Computed values

Crystal  System  Method  Remark  Trap energy E_T − E_V for the -1/-2 transition, with E_V of 4H-SiC [eV]
Si vacancy near the interface of SiO₂ on the (0001) and (000-1) faces of 4H-SiC  0.7 Å into the 4H-SiC from interface 1, the Si face, (0001), of 4H-SiC against SiO2, at a site bonded to 3 C + 1 O  TASK  one site in one model; a metastable level in HSE06; includes a wider rearrangement of the stack; its rebonding leaves an atom further out short of a bond; not converged with the cell's size; a broken-symmetry spin state; the same calculation in HSE06 missed its lab check  1.66